DFT results

crystal, symmetry, functional, result
Sr4Mg3In, P4/mmm, DFT-r2SCAN, wavelength of the reflectance dip 670 nm; minimum reflectance of the dip 55 %
Ca3Y4Te8, C2/m, r2SCAN+rVV10, product of resistivity and electron mean free path along the least favourable axis 37.9 ×10⁻¹⁶ Ω m²
C11H9ClN4OS2, P-1, r2SCAN+rVV10, nearest-neighbour bond length d(C–Cl) 1.75 Å
MgCuSi2As4, I-4, DFT-r2SCAN, volume per atom 22 Å^3/atom
HfTi3N4, Cmmm, DFT-r2SCAN, real part ε1 of the complex permittivity for 633 nm light -9.8; Im(ε) at 633 nm 2.6
Mg8AgAl2, Immm, DFT-r2SCAN, volume per atom 21 Å^3/atom
ScMg2Ni, I4/mmm, DFT-r2SCAN, volume-normalized absorption cross section of a small nanosphere in water (400–700 nm) 22 μm²/μm³; volume-normalized absorption cross section of a small nanosphere in water (700–1350 nm) 6.8 μm²/μm³
SrIn2F6, C2/c, DFT-r2SCAN, EFG Vzz (Sr) 2.26 ×10²¹ V/m²; electric field gradient asymmetry η at the strontium nucleus 0.82; abs(CQ) for Sr 16.7 MHz; maximum strontium nuclear quadrupole resonance (NQR) frequency 2.63 MHz; EFG Vzz (In) -20.6 ×10²¹ V/m²; electric field gradient asymmetry η at the indium nucleus 0.55